{"compound": "magnesium germanium arsenide", "space_group": "I-42d, #122", "system": "Cl atom occupying an As lattice site, sublattice concentration 1/16", "method": "TM", "remark": "doubtful", "theoretical largest gap near EF [eV]": 0.306}
{"compound": "Ca3PtZn8", "space_group": "R-3m, #166", "system": "Cu atom occupying a Zn lattice site (6-fold site), sublattice concentration 1/32", "method": "DFT-r2SCAN", "lattice constant a [Å]": 5.373, "c-axis length [Å]": 25.80, "average distance from the dopant site to its 6 nearest neighbors [Å]": 2.577, "relative change in volume per atom [%]": -0.394}
{"compound": "TiTa8(100) surface", "space_group": "I4/mmm, #139", "system": "9.8 Å thick film", "method": "PET-MAD-S 1.6 (machine-learned potential)", "surface formation energy [J/m^2]": 2.80}
{"compound": "BaTiP2O8", "space_group": "P-3", "method": "DFT-r2SCAN", "enthalpy of formation [eV atom⁻¹]": -3.02}
{"compound": "NbWRuCo5", "space_group": "Pmm2, #25", "system": "neutral W antisite on the Ru site, 32-atom supercell, referenced to the pure elements", "method": "rev-vdW-DF2", "remark": "doubtful: it includes the strain energy of another functional's geometry", "E_form [eV]": 0.75}
{"compound": "MgPbSe2(11-20) surface", "space_group": "R3m, #160", "system": "8.0 Å thick film", "method": "mBEEF", "remark": "doubtful: it includes the strain energy of another functional's geometry", "surface formation energy [J/m^2]": 0.22}
{"compound": "LaNiRuAl2", "space_group": "P4/nmm, #129", "method": "MGGAC", "density of states N(E) averaged over approximately EF ± 0.4 eV [states/eV per atom]": 0.653}
{"compound": "ScBi4SbTe9", "space_group": "Cm, #8", "system": "freestanding sheet, 2 ML", "method": "HSE06+D3(BJ)", "theoretical electronic band gap [eV]": 1.09}
{"compound": "IrB3", "space_group": "P-6m2, #187", "system": "neutral B vacancy (6-fold site), 72-site supercell, μ_Ir at the Ir-rich limit", "method": "DFT-r2SCAN", "remark": "doubtful", "E_form [eV]": 0.25}
{"compound": "LaIrAl", "space_group": "P-62m", "method": "DFT-PBEsol", "remark": "without LO-TO splitting", "highest phonon wavenumber at q = 0 (without LO–TO splitting) [cm^-1]": 322}
{"compound": "ordered HfSSe0.5Te0.5", "space_group": "P1, #1", "method": "r2SCAN+D3(BJ)", "lattice constant a [Å]": 3.725, "cell length b [Å]": 6.464, "c-axis length [Å]": 13.17}
{"compound": "ordered Cd0.25Zn0.25Hg0.5Se0.75Te0.25", "space_group": "Cm, #8", "method": "DFT-PBEsol", "average distance between Hg and its 4 nearest neighbours [Å]": 2.699, "average distance between Zn and its 4 nearest neighbours [Å]": 2.508}